DFT results

| formula | system | method | remark | result |
|---|---|---|---|---|
| gas-phase reaction SiH3(nBu) → SiH4 + C4H8 | C4H8: 1-butene | r²SCAN-D4//PBE0-D3(BJ) | not checked against measurements | reaction enthalpy ΔHr at T = 298 K 116.9 kJ mol⁻¹ |
| gas-phase reaction Mg(OiPr)2 → MgH(OiPr) + Me2CO | - | r²SCAN-D4//PBE0-D3(BJ) | not checked against measurements | reaction enthalpy ΔHr at T = 298 K 155.5 kJ mol⁻¹ |
| gas-phase reaction GeH3(iBu) → GeH2 + isobutane | - | ωB97M-V//PBE0-D3(BJ) | not checked against measurements | reaction enthalpy ΔHr at T = 298 K 124.3 kJ mol⁻¹; ΔrG (298 K, 1 bar) 82 kJ mol⁻¹; ΔrG (500 K, 1 bar) 52 kJ mol⁻¹; ΔrG (700 K, 1 bar) 24 kJ mol⁻¹ |
| gas-phase reaction Zr(NEtMe)4 → ZrH(NEtMe)3 + MeN=CHMe | - | ωB97M-V//PBE0-D3(BJ) | not checked against measurements | reaction enthalpy ΔHr at T = 298 K 161.1 kJ mol⁻¹; ΔrG (298 K, 1 bar) 112 kJ mol⁻¹; ΔrG (500 K, 1 bar) 75 kJ mol⁻¹; ΔrG (700 K, 1 bar) 38 kJ mol⁻¹ |
| the gas-phase abstraction Ta((CH3)3CN)(N(CH3)2)3 + H → Ta(CH3C(CH2)(CH3)N)(N(CH3)2)3 + H2 | - | PBE0-D3(BJ)//ωB97X-D3(BJ) | the same calculation in ωB97M-V missed its lab check on transition metals' reaction enthalpies | enthalpy change of the reaction at 298 K -0.7 kJ mol⁻¹ |
| gas-phase reaction WO2F → WOF + O | - | r²SCAN+rVV10//PBE0-D3(BJ) | not checked against measurements | reaction enthalpy ΔrH at T = 298 K 705.7 kJ mol⁻¹ |
| the gas-phase reaction V(NEtMe)4 + H2O → V(NEtMe)3(OH) + HNEtMe | - | r²SCAN-D4//PBE0-D3(BJ) | not checked against measurements | reaction enthalpy ΔHr at T = 298 K -32.5 kJ mol⁻¹ |
| addition channel of the gas-phase WO2Cl2 + NH3 reaction leading to W(NH2O)(OH)Cl2 | - | PW6B95-D3(BJ)//ωB97X-D3(BJ) | not checked against measurements; strong spin-orbit coupling is left out | enthalpy change of the reaction at 298 K 273.4 kJ mol⁻¹ |
| CuI + N2H4 → Cu(NH2NH) + HI (gas-phase protonolysis) | - | CCSD(T)//ωB97X-D3(BJ) | the same calculation in ωB97M-V missed its lab check on transition metals' reaction enthalpies | enthalpy change of the reaction at 298 K 181.5 kJ mol⁻¹ |
| the gas-phase ligand exchange WOF4 + AlH(CH3)2 → WH(O)F3 + Al(CH3)2F | - | ωB97M-V//ωB97X-D3(BJ) | not checked against measurements | enthalpy change of the reaction at 298 K -65.0 kJ mol⁻¹; reaction Gibbs free energy (T = 100 °C, p = 1 bar) -72.1 kJ mol⁻¹; reaction Gibbs free energy (T = 200 °C, p = 1 bar) -73.9 kJ mol⁻¹; reaction Gibbs free energy (T = 300 °C, p = 1 bar) -75.7 kJ mol⁻¹; reaction Gibbs free energy (T = 400 °C, p = 1 bar) -77.5 kJ mol⁻¹ |
| gas-phase reaction CH3CHNC(CH3)NC(CH2)CH3 → CH3C(CH2)NCCH3 + CH3CHN | - | RPBE//PBE0-D3(BJ) | not checked against measurements | reaction enthalpy ΔrH at T = 298 K 273.1 kJ mol⁻¹ |
| gas-phase reaction SiCl3OCH3 → SiCl3O + CH3 | - | PBE0-D3(BJ) | not checked against measurements | reaction enthalpy ΔrH at T = 298 K 400.4 kJ mol⁻¹; ΔrS(298 K, 1 bar) 162 J/(mol K) |
| SiCl4 + SiHCl3 → Si2Cl6 + HCl (silylation, gas phase) | - | PW6B95-D3(BJ)//ωB97X-D3(BJ) | not checked against measurements | enthalpy change of the reaction at 298 K 87.1 kJ mol⁻¹ |
| gas-phase reaction NiO → Ni + O | - | ωB97M-V//PBE0-D3(BJ) | not checked against measurements; unsure, as CCSD(T) disagrees; a ground state's spin is unsure | reaction enthalpy ΔrH at T = 298 K 336.9 kJ mol⁻¹ |
| gas-phase reaction CH3N(CH3)CHCH2 → HN(CH3)2 + C2H2 | - | ωB97M-V//PBE0-D3(BJ) | not checked against measurements | reaction enthalpy ΔrH at T = 298 K 165.9 kJ mol⁻¹ |
| insertion reaction WO2Cl2 + SiF2 → WO2(SiClF2)Cl in the gas phase | - | ωB97M-V//ωB97X-D3(BJ) | this method missed its lab check on transition metals' reaction enthalpies; a species has a lower, rearranged form | enthalpy change of the reaction at 298 K -92.6 kJ mol⁻¹; reaction Gibbs free energy (T = 100 °C, p = 1 bar) -34.2 kJ mol⁻¹; reaction Gibbs free energy (T = 200 °C, p = 1 bar) -17.6 kJ mol⁻¹; reaction Gibbs free energy (T = 300 °C, p = 1 bar) -1.1 kJ mol⁻¹; reaction Gibbs free energy (T = 400 °C, p = 1 bar) 15.5 kJ mol⁻¹ |
| gas-phase oxidative addition Rh(EtCp)(CO) + H2 → RhH2(EtCp)(CO) | - | ωB97M-V//ωB97X-D3(BJ) | this method missed its lab check on transition metals' reaction enthalpies | enthalpy change of the reaction at 298 K -151.4 kJ mol⁻¹; reaction Gibbs free energy (T = 100 °C, p = 1 bar) -103.5 kJ mol⁻¹; reaction Gibbs free energy (T = 200 °C, p = 1 bar) -90.2 kJ mol⁻¹; reaction Gibbs free energy (T = 300 °C, p = 1 bar) -76.6 kJ mol⁻¹; reaction Gibbs free energy (T = 400 °C, p = 1 bar) -63.0 kJ mol⁻¹ |
| gas-phase reaction Al(CH3CH(CH2)CH3)2Cl → Al(CH3CH(CH2)CH3)(CH3CHCH2)Cl + CH3 | - | CCSD(T)//PBE0-D3(BJ) | not checked against measurements | reaction enthalpy ΔrH at T = 298 K 325.6 kJ mol⁻¹ |
| gas-phase reaction Lu(OEt)3 → LuH(OEt)2 + MeCHO | - | CCSD(T)//PBE0-D3(BJ) | not checked against measurements | reaction enthalpy ΔHr at T = 298 K 231.0 kJ mol⁻¹ |
| gas-phase reaction Al(N(CH3)2)2(EtCp) → Al(cyclo[C(CHCH3)CHCHCHCH])(N(CH3)2) + HN(CH3)2 | - | ωB97M(2)//PBE0-D3(BJ) | not checked against measurements | reaction enthalpy ΔrH at T = 298 K 232.4 kJ mol⁻¹ |
| gas-phase reaction Ni(tmeda)Cl2 → Ni(CH3N(CH2)CH2CH2N(CH3)CH3)Cl + HCl | tmeda: tetramethylethylenediamine | rev-vdW-DF2//PBE0-D3(BJ) | not checked against measurements; a ground state's spin is unsure | reaction enthalpy ΔrH at T = 298 K 189.9 kJ mol⁻¹ |
| gas-phase reaction GeCl3(NHMe) → GeHCl3 + HN=CH2 | - | ωB97M-V//PBE0-D3(BJ) | not checked against measurements | reaction enthalpy ΔHr at T = 298 K 128.8 kJ mol⁻¹; ΔrG (298 K, 1 bar) 84 kJ mol⁻¹; ΔrG (500 K, 1 bar) 53 kJ mol⁻¹; ΔrG (700 K, 1 bar) 22 kJ mol⁻¹ |
| the gas-phase protolysis AlCl3 + CH3OH → Al(CH3O)Cl2 + HCl | - | CCSD(T)//ωB97X-D3(BJ) | - | enthalpy change of the reaction at 298 K 13.0 kJ mol⁻¹ |
| gas-phase reaction Al(N(CH3)2)2(iPr-amd) → Al(CH3CH(CH2)NC(CH3)NCH(CH3)CH3)(N(CH3)2) + HN(CH3)2 | iPr-amd: N,N'-diisopropylacetamidinate | ωB97M(2)//PBE0-D3(BJ) | not checked against measurements | reaction enthalpy ΔrH at T = 298 K 210.1 kJ mol⁻¹ |
| gas-phase reaction SiCl(CH3)3 → C2H6 + SiClCH3 | - | r²SCAN+rVV10//PBE0-D3(BJ) | not checked against measurements | reaction enthalpy ΔrH at T = 298 K 266.2 kJ mol⁻¹ |
| gas-phase reaction Al(NEtMe)3 → AlH(NEtMe)2 + MeN=CHMe | - | ωB97M(2)//PBE0-D3(BJ) | not checked against measurements | reaction enthalpy ΔHr at T = 298 K 142.2 kJ mol⁻¹ |
| gas-phase reaction Si(CH3)2(N(CH3)2)2 + Si(CH3)(OSiH3)3 → Si(CH3)3(N(CH3)2) + Si(OSiH3)3(N(CH3)2) | second reactant: a molecular model of a methyl; surface modeled: a low-k organosilicate | r²SCAN-D4//ωB97X-D3(BJ) | not checked against measurements | enthalpy change of the reaction at 298 K 3.8 kJ mol⁻¹ |
| PtCl2(CO)2 + N2H4 → Pt(NH2NH)Cl(CO)2 + HCl (gas-phase protonolysis) | - | CCSD(T)//ωB97X-D3(BJ) | the same calculation in ωB97M-V missed its lab check on transition metals' reaction enthalpies | enthalpy change of the reaction at 298 K 47.7 kJ mol⁻¹ |
| gas-phase reaction cyclo[CH2CH2CH2CH2CH2] → cyclo[CH2CH2CH2CH2CH] + H | - | ωB97M(2)//PBE0-D3(BJ) | - | reaction enthalpy ΔrH at T = 298 K 403.4 kJ mol⁻¹ |
| oxidative addition PtCl2(CO)2(g) + CH3CH2I(g) → Pt(C2H5)Cl2I(CO)2(g) | - | r²SCAN-D4//ωB97X-D3(BJ) | the same calculation in ωB97M-V missed its lab check on transition metals' reaction enthalpies | enthalpy change of the reaction at 298 K 51.2 kJ mol⁻¹ |
| the gas-phase reaction PF3 + H2O → PF2(OH) + HF | - | PBE0-D3(BJ) | not checked against measurements | reaction enthalpy ΔHr at T = 298 K 15.7 kJ mol⁻¹; entropy change of the reaction at 298 K and 1 bar 0 J/(mol K) |
| gas-phase oxidative addition Ru(tmm)(CO)2 + CH3CH2I → Ru(C2H5)(tmm)I(CO)2 | tmm: trimethylenemethane | ωB97M-V//ωB97X-D3(BJ) | this method missed its lab check on transition metals' reaction enthalpies; a species has a lower, rearranged form | enthalpy change of the reaction at 298 K -39.7 kJ mol⁻¹; reaction Gibbs free energy (T = 100 °C, p = 1 bar) 30.2 kJ mol⁻¹; reaction Gibbs free energy (T = 200 °C, p = 1 bar) 49.5 kJ mol⁻¹; reaction Gibbs free energy (T = 300 °C, p = 1 bar) 68.5 kJ mol⁻¹; reaction Gibbs free energy (T = 400 °C, p = 1 bar) 87.5 kJ mol⁻¹ |